DFT results

When the etch step (*Ge)GeH2(OH) + H(g) → *Ge• + GeH3(OH)(g) (H• breaking the last Ge-Ge back bond) on Ge(111), with one H on each top Ge atom (1.25 nm² cell) is calculated with r2SCAN+rVV10, the zero-point correction to the adsorption energy before reaction is 0.02 eV and the zero-point correction to the reaction energy (from the separated reactants to the separated products) is 0.18 eV. When the reaction O-H* + ZrCl4 → O-ZrCl3* + HCl (first ligand exchange) on hydroxylated bixbyite In2O3(111), with 3.4 bridging OH per nm² (slab area 1.78 nm² per cell) is calculated with r2SCAN+rVV10 (remark: includes a rearrangement of the surface), the zero-point correction to the adsorption energy before reaction is 0.02 eV. We ran r2SCAN+rVV10 on the etch step (*Si)SiI3 + I(g) → *Si• + SiI4(g) (I• breaking the last Si-Si back bond; once the site has reacted with 2 HI) on Si(111), with one H on each top Si atom (1.15 nm² cell) (remark: without the halogen atom's spin-orbit coupling) and found that its zero-point correction to the adsorption energy before reaction is 0.01 eV. When the reaction O-H* + SiH2(NHtBu)2 → O-SiH2(NHtBu)* + tBuNH2 (first ligand exchange) on hydroxylated m-HfO2(-111) surface with 2.3 nm⁻² terminal and 2.3 nm⁻² bridging OH (slab area 1.31 nm² per cell) is calculated with r2SCAN+rVV10 (remark: a more strongly bound state lies off this path; the gas binds more strongly elsewhere, from where a barrier would be higher), the zero-point correction to the adsorption energy before reaction is 0.03 eV.